Calculated properties

DFT-HSE06 run on rhombohedral CaYPS (space group R3m) finished: c44 = 52.76 GPa, ν (Hill average) = 0.214, longitudinal sound velocity v_l (polycrystalline) = 6.294 km/s, S-wave velocity of the polycrystalline material = 3.797 km/s, Debye temperature from elastic constants = 437.8 K
r²SCAN+rVV10 run on tetragonal LaCoPdSb₂(110) (space group P4/nmm), 4.5 Å thick finished: DOS near E_F (about ±0.2 eV) = 0.693 states/eV per atom
DFT-r2SCAN run on rhombohedral YPt₂Al(11-20) (space group R-3m), 6.5 Å thick finished: avg. NN distance r_NN = 2.604 Å, distance between the top and bottom atomic planes of the slab = 4.173 Å, minimum nearest-neighbour distance = 2.511 Å
DFT-PBEsol run on Y5IrZn4 (space group P4/mmm), (110) surface, 4.9 Å film finished: DOS near E_F (about ±0.2 eV) = 1.031 states/eV per atom
DFT-PBEsol run on tetragonal Pu₂Pd₂In(100) (space group P4/mbm), 11.1 Å thick (remark: not the ground state) finished: surface energy γ = 1.38 J/m2
DFT-PBEsol run on tetragonal TlCuMnSe₂ (space group I-4m2), aluminum-for-manganese substitution (AlMn), 1 of 5 replaced (remark: not the ground state) finished: theoretical HOMO-LUMO gap = 0.000 eV
DFT-HSE06 run on trigonal HfTa₃C₂ (space group P-3m1) finished: DOS near E_F (about ±0.4 eV) = 0.350 states/eV per atom, G_VRH = 165.7 GPa, E_VRH = 404.4 GPa, c11 = 510.9 GPa, c12 = 107.3 GPa, c13 = 110.3 GPa
MEAM (force field) run on MnCo3 (space group R-3m) (remark: without LO-TO splitting) finished: ω_max(Γ) = 257 cm-1